Computed values

Formula & System & Method & Remark & Result \\
\hline
a-InGaZnO (In:Ga:Zn = 1:1:2) & Zn atom (bonded to 4 O; 3.99 Å from the defect) at an O vacancy (charge 0; the missing O was bonded to 1 In, 1 Ga and 2 Zn; nearest metals Zn at 1.6 Å, Zn at 1.7 Å, In at 2.1 Å, Ga at 2.9 Å and Ga at 3.7 Å) & r²SCAN & such values missed their lab check; a learned potential made the glass; includes a lasting rearrangement of the glass & quadrupole coupling C_Q of ⁶⁷Zn -32.7 MHz; field-gradient asymmetry η 0.67 \\
amorphous ternary oxide containing indium and zinc in a mole ratio of 1 to 3 & Zn atom (bonded to 4 O at 1.93 to 2.02 Å) (the lower in coupling of 2 such), defect-free quenched configuration #1 & r²SCAN with semicore states & such values missed their lab check; a learned potential made the glass & quadrupole coupling C_Q of ⁶⁷Zn -10.3 MHz \\
amorphous In-Zn oxide (In:Zn = 1:2) & Zn atom (bonded to 4 O; 3.77 Å from the defect) at an O vacancy holding two H (charge 0; as two H on metals; the missing O was bonded to 4 In; nearest metals In at 2.3 Å, In at 2.6 Å, In at 2.6 Å, In at 2.8 Å and Zn at 3.0 Å) & r²SCAN & such values missed their lab check; a learned potential made the glass & quadrupole coupling C_Q of ⁶⁷Zn -12.4 MHz; field-gradient asymmetry η 0.37 \\
a-InGaZnO (In:Ga:Zn = 5:1:6) & Zn atom (bonded to 4 O at 1.91 to 2.05 Å), defect-free quenched configuration #3 & r²SCAN with semicore states & such values missed their lab check; a learned potential made the glass & quadrupole coupling C_Q of ⁶⁷Zn -20.4 MHz \\
amorphous InGaZnO4 (a-InGaZnO4) & Zn atom (bonded to 4 O; 2.37 Å from the defect) at an O vacancy holding two H (charge +2; as one H on metal and a hydroxyl; the missing O was bonded to 1 In, 1 Ga and 1 Zn; nearest metals Ga at 1.8 Å, In at 2.4 Å, Zn at 2.5 Å, Zn at 3.0 Å and Ga at 3.6 Å) & HSE06 on r²SCAN geometries & such values missed their lab check; a learned potential made the glass; the sign means little, as η is near 1 & quadrupole coupling C_Q of ⁶⁷Zn -43.6 MHz \\
a-InGaZnO (In:Ga:Zn = 1:3:2) & Zn atom (bonded to 5 O at 1.88 to 2.13 Å), defect-free quenched configuration #4 & r²SCAN with semicore states & such values missed their lab check; a learned potential made the glass & quadrupole coupling C_Q of ⁶⁷Zn -17.3 MHz \\
amorphous In-Ga-Zn oxide (In:Ga:Zn = 1:3:6) & Zn atom (bonded to 4 O; 3.86 Å from the defect) at an O vacancy holding two H (charge 0; as two H on metals; the missing O was bonded to 1 Ga and 3 Zn; nearest metals Zn at 2.0 Å, Zn at 2.1 Å, Ga at 2.6 Å, Zn at 2.8 Å and Zn at 3.3 Å) & HSE06 on r²SCAN geometries & such values missed their lab check; a learned potential made the glass; the sign means little, as η is near 1 & quadrupole coupling C_Q of ⁶⁷Zn -30.0 MHz \\
amorphous In-Ga-Zn oxide (In:Ga:Zn = 4:2:3) & Zn atom (bonded to 5 O; 3.97 Å from the defect) at interstitial H (charge -1; as H on metal; nearest metals In at 2.0 Å, In at 2.0 Å, In at 2.3 Å, Zn at 3.0 Å and Zn at 3.0 Å) & HSE06 on r²SCAN geometries & such values missed their lab check; a learned potential made the glass; usually not the lowest form at this charge; includes a lasting rearrangement of the glass & quadrupole coupling C_Q of ⁶⁷Zn -18.6 MHz \\
amorphous In-Zn oxide (In:Zn = 1:5) & Zn atom (bonded to 4 O; 3.03 Å from the defect) at an O vacancy (charge +2; the missing O was bonded to 4 Zn; nearest metals Zn at 1.7 Å, Zn at 2.1 Å, Zn at 2.9 Å, Zn at 2.9 Å and Zn at 3.0 Å) & HSE06 on r²SCAN geometries & such values missed their lab check; a learned potential made the glass & quadrupole coupling C_Q of ⁶⁷Zn -14.0 MHz \\
amorphous In-Ga-Zn oxide (In:Ga:Zn = 3:1:2) & Zn atom (bonded to 4 O; 2.70 Å from the defect) at interstitial H (charge -1; as a hydroxyl; nearest metals In at 2.4 Å, In at 2.5 Å, Ga at 2.6 Å, Zn at 2.7 Å and Zn at 2.8 Å) & LAK on r²SCAN geometries & such values missed their lab check; a learned potential made the glass; metals trap two of the electrons, and in HSE06 such forms are almost never as stable as charge +1; the sign means little, as η is near 1 & quadrupole coupling C_Q of ⁶⁷Zn 19.7 MHz \\
amorphous In-Ga-Zn oxide (In:Ga:Zn = 2:2:1) & Zn atom (bonded to 4 O; 2.95 Å from the defect) at interstitial H (charge -1; as H on metal; nearest metals In at 1.9 Å, In at 2.0 Å, In at 2.2 Å, Zn at 2.9 Å and Ga at 3.2 Å) & LAK on r²SCAN geometries & such values missed their lab check; a learned potential made the glass; usually not the lowest form at this charge & quadrupole coupling C_Q of ⁶⁷Zn -14.6 MHz \\
amorphous ternary oxide containing gallium and zinc in a mole ratio of 1 to 5 & Zn atom (bonded to 3 O; to 4 O without the defect; 2.26 Å from the defect) at an O vacancy (charge +2; the missing O was bonded to 4 Zn; nearest metals Zn at 2.3 Å, Zn at 2.7 Å, Zn at 2.8 Å, Zn at 3.4 Å and Zn at 3.7 Å) & LAK on r²SCAN geometries & such values missed their lab check; a learned potential made the glass & quadrupole coupling C_Q of ⁶⁷Zn 57.1 MHz \\
amorphous Ga-Zn oxide (Ga:Zn = 1:1) & Zn atom (bonded to 4 O; 2.80 Å from the defect) at interstitial H (charge +1; as a hydroxyl; nearest metals Zn at 2.3 Å, Zn at 2.4 Å, Zn at 2.5 Å, Zn at 2.8 Å and Zn at 3.2 Å) & LAK on r²SCAN geometries & such values missed their lab check; a learned potential made the glass & quadrupole coupling C_Q of ⁶⁷Zn -19.7 MHz \\
amorphous ternary oxide containing indium and zinc in a mole ratio of 2 to 1 & Zn atom (bonded to 4 O; 3.75 Å from the defect) at an O vacancy holding one H (charge +1; as H on metal; the missing O was bonded to 3 In; nearest metals In at 1.8 Å, In at 2.1 Å, In at 3.5 Å, In at 3.6 Å and In at 3.6 Å) & HSE06 on r²SCAN geometries & such values missed their lab check; a learned potential made the glass; includes a lasting rearrangement of the glass & quadrupole coupling C_Q of ⁶⁷Zn 18.7 MHz \\
a-InGaZnO (In:Ga:Zn = 1:1:4) & Zn atom (bonded to 4 O; 3.36 Å from the defect) at an O vacancy (charge +2; the missing O was bonded to 1 In, 1 Ga and 1 Zn; nearest metals In at 2.2 Å, Zn at 2.3 Å, Ga at 2.8 Å, Zn at 3.1 Å and Zn at 3.4 Å) & LAK on r²SCAN geometries & such values missed their lab check; a learned potential made the glass & quadrupole coupling C_Q of ⁶⁷Zn -14.3 MHz \\
amorphous In-Ga-Zn oxide (In:Ga:Zn = 5:1:3) & Zn atom (with a share of the trapped electrons; neighbours O at 1.88, 1.92, 1.98 and 2.06 Å; nearest metal In at 2.99 Å; 2.23 Å from the defect) at an O vacancy (charge 0; the missing O was bonded to 3 In and 1 Zn; nearest metals In at 1.7 Å, In at 1.9 Å, Zn at 2.2 Å, In at 2.7 Å and In at 3.5 Å) & r²SCAN & such values missed their lab check; a learned potential made the glass & quadrupole coupling C_Q of ⁶⁷Zn 29.5 MHz; field-gradient asymmetry η 0.68 \\